{"compound": "the gas-phase silylation Hf(N(CH3)2)4 + SiH2Cl2 → Hf(N(CH3)2)3(SiHCl2) + HN(CH3)2", "method": "transition-state theory with Eckart tunneling on PBE0-D3(BJ)//ωB97X-D3(BJ)", "remark": "not checked against measurements; part of the path wasn't followed, so the barrier may be higher", "log10 of the rate constant in cm³ molecule⁻¹ s⁻¹ (100 °C, high-pressure limit)": -22.7, "log10 of the rate constant in cm³ molecule⁻¹ s⁻¹ (200 °C, high-pressure limit)": -21.2, "log10 of the rate constant in cm³ molecule⁻¹ s⁻¹ (300 °C, high-pressure limit)": -20.2, "log10 of the rate constant in cm³ molecule⁻¹ s⁻¹ (400 °C, high-pressure limit)": -19.5}
{"compound": "OH⁻ attack, with N(CH3)4⁺ present, on the B-O bond of the BSG cluster B(OH)F-OSi(OH)3 in water", "system": "reactants plus 3 explicit H2O, preformed etchant complex conc. 1 M, associative mechanism", "method": "ωB97M-V/C-PCM//B3LYP-D4", "remark": "this method missed its lab check", "Gibbs energy of the reactant complex relative to the separated reactants (25 °C) [kJ/mol]": -42.6, "Gibbs energy of the first transition state relative to the separated reactants (B-O forms and H transfer, 25 °C) [kJ/mol]": -15.3, "Gibbs energy of the intermediate relative to the separated reactants (adduct, 25 °C) [kJ/mol]": -86.2, "Gibbs energy of the second transition state relative to the separated reactants (B-O breaks, 25 °C) [kJ/mol]": -23.5, "Gibbs energy of the product complex relative to the separated reactants (25 °C) [kJ/mol]": -41.6}
{"compound": "the gas-phase abstraction Cu(P(CH3)3)(acac) + CH3 → Cu(P(CH2)(CH3)2)(acac) + CH4", "system": "acac: acetylacetonate", "method": "transition-state theory with Eckart tunneling on PBE0-D3(BJ)//ωB97X-D3(BJ)", "remark": "not checked against measurements", "log10 of the rate constant in cm³ molecule⁻¹ s⁻¹ (100 °C, high-pressure limit)": -17.2, "log10 of the rate constant in cm³ molecule⁻¹ s⁻¹ (200 °C, high-pressure limit)": -16.5, "log10 of the rate constant in cm³ molecule⁻¹ s⁻¹ (300 °C, high-pressure limit)": -16.0, "log10 of the rate constant in cm³ molecule⁻¹ s⁻¹ (400 °C, high-pressure limit)": -15.6}
{"compound": "TiO2:Bi,F (rutile, 1 Bi_Ti + 1 F_O in 16 f.u.)", "system": "lowest-energy arrangement found, fully relaxed cell, space group Fmm2, axes of the ideal rutile cell with a ≤ b", "method": "r²SCAN+rVV10", "remark": "this method missed its lab check; the rutile cell can't hold a distortion that may lower it; functionals disagree on whether it's polar; the cell is polar, so this may be a frozen ferroelectric's response; undoped rutile TiO2 comes out much too soft", "soft-mode frequency along a [cm-1]": 29, "soft-mode frequency along b [cm-1]": 29, "soft-mode frequency along c [cm-1]": 39, "soft-mode share of the ionic permittivity along a": 0.13, "soft-mode share of the ionic permittivity along b": 0.13, "soft-mode share of the ionic permittivity along c": 0.74}
{"compound": "HfSiO4", "space_group": "I41/amd", "system": "Al on Si's site next to Ti on Hf's site, in its lowest form at each charge", "method": "HSE06", "remark": "not checked against measurements", "relaxation volume (charge -1, Fermi level at the valence band top) [Å³]": -1.8, "relaxation volume (charge -1, Fermi level at the conduction band bottom) [Å³]": -5.7, "slope of the formation energy with tensile biaxial strain in the (001) plane (charge -1, Fermi level at the valence band top) [meV/%]": 125, "slope of the formation energy with tensile strain under uniaxial stress along [100] (charge -1, Fermi level at the valence band top, minimum over orientations) [meV/%]": 57, "slope of the formation energy with tensile strain under uniaxial stress along [100] (charge -1, Fermi level at the valence band top, maximum over orientations) [meV/%]": 62}
{"compound": "silicon vacancy close to the Si(001)/Si2N2O interface", "system": "2.3 Å deep on the Si side of interface 1, 4 Si bonds at the site", "method": "r2SCAN", "remark": "one site in one model; a nearby site is lower; a lower state of another sort isn't counted; includes a wider rearrangement of the stack; the same calculation in HSE06 missed its lab check", "effective correlation energy U (charge 0) [eV]": 0.86}
{"compound": "Ta2O5 in the amorphous state", "system": "reaction Ta-O + HCl → Ta-Cl + H-O of one molecule with one Ta-O bond, reacted configuration for one typical 1.9 Å bond, starting first shell of attacked Ta: 6 O, of departing O: 2 Ta, starting angle at O 141°", "method": "r²SCAN+rVV10", "remark": "a learned potential made the glass; other bonds change too; the molecule splits at another bond first; the attacked bond doesn't fully break", "Bader charge of the attacked Ta [e]": 2.89, "Bader charge of the leaving O [e]": -1.30, "Bader charge of the molecule's Cl [e]": -0.59, "Bader charge of the transferred H [e]": 0.67}
{"compound": "INT1 for F⁻-mediated Si–N bond cleavage in SiF3–N(SiH3)2 (silicon nitride cluster model) in water", "system": "4 further explicit waters, etchant at 1 mol/L, associative path; at this point: adduct", "method": "ωB97M-V/SMD//B3LYP-D4", "Si-N Wiberg bond order (bond to the leaving group)": 0.75, "intrinsic atomic orbital charge on the central Si [e]": 1.99, "intrinsic atomic orbital charge on the leaving N [e]": -1.33}
{"compound": "tetragonal PbTiO3", "system": "Be(Pb)", "method": "DD-RSH-CAM", "remark": "this charge state isn't settled", "distance from the Be atom to its nearest neighbour, O (charge +2) [Å]": 1.51, "displacement of the Be atom from the lattice site (charge +2) [Å]": 1.29, "distance from the Be atom to its nearest neighbour, O (charge 0) [Å]": 1.57, "displacement of the Be atom from the lattice site (charge 0) [Å]": 1.42}
{"compound": "a-In–Ga–Zn–O with cation ratio In:Ga:Zn = 1:2:1", "system": "Ga atom (bonded to 4 O; 2.46 Å from the defect) at interstitial H (charge +1; as a hydroxyl; nearest metals Ga at 2.4 Å, Ga at 2.5 Å, In at 2.6 Å, Ga at 2.7 Å and In at 3.0 Å)", "method": "HSE06 on r²SCAN geometries", "remark": "such values missed their lab check; a learned potential made the glass", "quadrupole coupling C_Q of ⁷¹Ga [MHz]": 16.1}
{"compound": "reaction Ru(CH3)Cp(CO)2* → Ru(CH2)Cp(CO)2* + H* on Ru(0001) precovered with 6.3 CH3 per nm²", "system": "1.59 nm² surface supercell", "method": "RPBE//rev-vdW-DF2", "remark": "the layer rearranges into a higher form than its reference, and a lower one may exist; the barrier may be too high, as the path starts above the reactants' lowest state; the search may have missed a lower arrangement of the layer; the reactant is unbound in this method, so this means little", "activation barrier from the adsorbed reactant [eV]": 0.54}
{"compound": "As on Al's site near the interface of Al2O3 on cation-terminated In0.5Ga0.5As(001)", "system": "3.2 Å into the amorphous Al2O3 from interface 1, the upper cation-terminated (001) face of In0.5Ga0.5As against Al2O3, at a site bonded to 4 O", "method": "TASK", "remark": "one site in one model; one charge is only metastable; the same calculation in HSE06 missed its lab check", "transition level above valence band of In0.5Ga0.5As (+2/+1) [eV]": 1.00}
{"compound": "CO adsorbed on Mo(110) with an C precoverage of 11.6 nm⁻²", "system": "1.12 nm² surface supercell", "method": "rev-vdW-DF2", "remark": "the surface itself rearranges; the layer rearranges into a lower form than its reference; the search may have missed a lower arrangement of the layer; may include a further rebuilding of the surface", "shortest bond from adsorbate C to surface Mo [Å]": 2.01, "C-O bond length within the adsorbate [Å]": 1.17}
{"compound": "wurtzite ZnO", "space_group": "P63mc, hexagonal", "system": "Te(O), μ_tot(q = +1) = 1 μB, μ_tot(q = 0) = 0 μB", "method": "DD-r²SCAN", "remark": "such values missed their lab check", "vertical emission energy if radiative (electron capture at charge +1) [eV]": 1.39, "vertical photoionization energy (electron release from charge 0) [eV]": 2.69, "vertical emission energy if radiative (hole capture at charge 0) [eV]": 0.66, "vertical photoionization energy (hole release from charge +1) [eV]": 1.96}
{"compound": "monoclinic HfO2", "space_group": "P21/c, monoclinic", "system": "Li(i)-Ba(Hf) pair, charge 0, spin 1/2, about C1 symmetry, nucleus: Ba with 8 O at 2.37 to 3.21 Å, part of the defect, 4.41 Å from the atom with the most spin", "method": "DD-PBE0 on HSE06 geometries", "remark": "this charge is never the stable one; the isotropic part lacks core polarization", "isotropic ¹³⁷Ba hyperfine coupling a [MHz]": 48.0, "axial ¹³⁷Ba hyperfine coupling b (A∥ = a + 2b) [MHz]": 17.2}
{"compound": "clean In0.5Ga0.5As(110) surface", "system": "surface As atom (bonded to 2 Ga and In, and to O of the adsorbate; 0.6 Å below the adsorbate-free surface's top heavy atom) beside intact adsorbed O3, 0.69 nm⁻² coverage", "method": "PBEsol ΔSCF on r²SCAN+rVV10 geometries", "remark": "its lab check passed, but had no case like this; the alloy is an ordered stand-in; at best metastable, as a reacted form is lower", "core-level As 3d5/2 binding-energy shift (relative to the substrate's own line) [eV]": 1.03}
{"compound": "MgZnO2", "space_group": "Pmc21", "system": "K on Zn's site, an ordered alloy", "method": "DD-RSH-CAM", "remark": "a further charge may be stable; this method missed its lab check", "highest stable charge [e]": 1, "lowest stable charge [e]": -1}
{"compound": "Si dangling bond (backed by three Si) with B in place of the Si near the interface of nitrided SiO2 on Si(001)", "system": "1.4 Å from interface 1 on the Si side", "method": "HSE06", "remark": "one site in one model", "net spin moment (charge state 0) [μB]": 0.00, "length of the B atom's shortest bond, to Si (charge state 0) [Å]": 2.011, "intrinsic atomic orbital (IAO) charge of the B atom (charge state 0) [e]": -0.42}
{"compound": "NbSi2", "space_group": "P6222", "system": "Sn migration by the vacancy mechanism, on Si's site, paired with a vacancy of Si", "method": "PBEsol on r²SCAN geometries", "remark": "the same calculation in r2SCAN missed its lab check", "activation energy of diffusion at a fixed vacancy concentration [eV]": 0.59}
{"compound": "W", "space_group": "Im-3m, cubic", "system": "kink in the [1-11]-oriented step on the (110) surface, no reconstruction, (13 11 -4) vicinal surface with 9.3 Å wide terraces and a kink-kink distance of 9.1 Å, average for 12-fold coordinated W atoms (neighbors within 3.28 Å)", "method": "PBEsol", "outward displacement from the bulk site (normal to the vicinal surface) [Å]": 0.04, "mean change in its bond lengths from the bulk [%]": -0.4, "centre of its occupied d states (relative to the Fermi level) [eV]": -2.67}
{"compound": "one Xe atom on free-standing monolayer h-BN with a 13-atom hole (the three rings about one B) whose 9 rim atoms each carry one H", "method": "RPBE-D3(0) on r²SCAN+rVV10 geometries", "remark": "r2SCAN+rVV10 missed its lab check on the few such cases measured", "adsorption energy (in its physisorption well, negative if bound) [eV]": -0.202}
{"compound": "α-Al2O3", "space_group": "R-3c", "system": "interstitial Co, charge +1, spin 1, about S6 symmetry, nucleus: O with 4 Al at 1.88 to 2.03 Å and 1 Co at 2.05 Å, 2.05 Å from the atom with the most spin, mean of 6 alike", "method": "HSE06", "principal ¹⁷O hyperfine value (smallest in size) [MHz]": -15.0, "principal ¹⁷O hyperfine value (middle in size) [MHz]": -15.2, "principal ¹⁷O hyperfine value (largest in size) [MHz]": -26.9, "core-polarization part of the isotropic ¹⁷O hyperfine coupling [MHz]": 1.91}
{"compound": "m-ZrO2", "system": "Ga(Zr)-Ga(Zr) pair, charge -2, atom: Ga with 5 O at 1.92 to 2.06 Å, part of the defect", "method": "PBEsol ΔSCF on r²SCAN geometries", "remark": "such values missed their lab check, which had only other elements", "core-level Ga 2p binding-energy shift (relative to Ga on Zr's site at charge -1) [eV]": -0.10}
{"compound": "HfSi2", "space_group": "Cmcm, orthorhombic", "system": "C49, cell axes c < a < b, [001] tensile loading with transverse stresses relaxed to zero", "method": "r2SCAN", "remark": "not checked against measurements; approximate; only a few wavevectors were tested", "true stress at the first instability (by a soft phonon) [GPa]": 18.3, "engineering tensile strain at the first instability [%]": 10.7}